{"formula": "SiH3SiHSiH3 on EtCp-precovered (1.9 nm⁻²) Ni/Si-terminated NiSi(111)", "case": "1.54 nm² cell", "xc": "r2SCAN+rVV10//rev-vdW-DF2", "remark": "the same calculation in rev-vdW-DF2 missed its lab check on clean surfaces; the clean surface's cell may differ in width", "E_ads − E_ads(clean surface), positive if weaker [eV]": 0.03}
{"formula": "titanium trialuminide", "sg": "I4/mmm", "case": "freestanding 0.86-nm-diameter nanowire oriented along the [110] direction, D022 structure, 20 atoms per repeat, as Al15Ti5", "xc": "r2SCAN meta-GGA", "proportion of bulk bonds up to 3.24 Å long missing from the unrelaxed as-cut structure [%]": 30, "share of atoms with fewer nearest neighbours than in the bulk (ideal cut) [%]": 80}
{"formula": "thermal ALD of Ni on Ni(111) from Ni(tmeda)Cl2, then CH3CH2I, then H2", "case": "doses: 10 Pa for 2 s then 100 Pa for 10 s then 100 Pa for 10 s, with 5 s purges, tmeda: tetramethylethylenediamine", "xc": "a mean-field microkinetic model on r2SCAN+rVV10//rev-vdW-DF2 (worse than guessing on published processes)", "remark": "this model missed its lab check; the model has no sink for the precursor's carbon, so any that stays limits growth; the precursor may be bound too weakly, as this method favours another spin", "low-temperature edge of the ALD window for temperatures scanned from 50 to 400 °C [°C]": 275}
{"formula": "gaseous CF3CHF", "case": "name: 1,2,2,2-tetrafluoroethyl radical", "xc": "binary-encounter-Bethe (BEB) theory on G0W0 levels//ωB97X-D3(BJ)", "remark": "not checked against measurements", "electron-impact total ionization cross section (TICS) at 12 eV [Å²]": 0.0661, "electron-impact total ionization cross section (TICS) at 15 eV [Å²]": 0.209, "electron-impact total ionization cross section (TICS) at 20 eV [Å²]": 1.05, "electron-impact total ionization cross section (TICS) at 30 eV [Å²]": 3.46, "electron-impact total ionization cross section (TICS) at 50 eV [Å²]": 6.28, "electron-impact total ionization cross section (TICS) at 70 eV [Å²]": 7.51}
{"formula": "one Pt adatom on the Au(111) surface biaxially compressed by 3%", "xc": "r2SCAN+rVV10", "d_min(adatom–Au) at the lowest-energy adsorption site [Å]": 2.60, "had at the global-minimum site (zero at the clean surface's outermost atom) [Å]": 1.87, "Bader charge at the preferred adsorption site [e]": -0.13, "absolute value of the Hirshfeld-projected spin moment on the adatom, most stable site [μB]": 0.00, "relative energy of the hcp site with respect to the fcc site [eV]": 0.061}
{"formula": "the gas-phase abstraction Al(CH3CH(CH3)O)(CH3)2 + O → Al(CH3CH(CH2)O)(CH3)2 + OH", "xc": "CCSD(T)//ωB97X-D3(BJ)", "ΔH_rxn at 298 K [kJ/mol]": 5.0}
{"formula": "HCl on the Al-terminated (110) surface of Al3Ta precovered with 9.3 C/nm²", "case": "1.4 nm² cell", "xc": "rev-vdW-DF2", "remark": "the surface itself rearranges; an adsorbed state may be short-lived; the layer has a lower arrangement that the search missed; the search may have missed a lower arrangement of the layer; may include a further rebuilding of the surface", "adsorbate Cl–H bond length [Å]": 1.36}
{"formula": "baddeleyite (zirconia)", "case": "H–Sc complex (H(i)–Sc(Zr)), charge 0", "xc": "r2SCAN meta-GGA", "remark": "such values missed their lab check", "initial-state shift in O 1s core-electron binding energy (ΔCEBE) from its perfect-crystal value, for a single atom 1.3 Å from the defect center [eV]": 1.12, "initial-state shift in O 1s core-electron binding energy (ΔCEBE) from its perfect-crystal value, for a single atom 1.6 Å from the defect center [eV]": -0.16, "initial-state shift in O 1s core-electron binding energy (ΔCEBE) from its perfect-crystal value, for a single atom 2.2 Å from the defect center [eV]": -0.17, "initial-state shift in O 1s core-electron binding energy (ΔCEBE) from its perfect-crystal value, for a single atom 2.5 Å from the defect center [eV]": -0.21, "initial-state shift in O 1s core-electron binding energy (ΔCEBE) from its perfect-crystal value, for a single atom 2.8 Å from the defect center [eV]": -0.14, "initial-state shift in O 1s core-electron binding energy (ΔCEBE) from its perfect-crystal value, for a single atom 2.9 Å from the defect center [eV]": -0.09}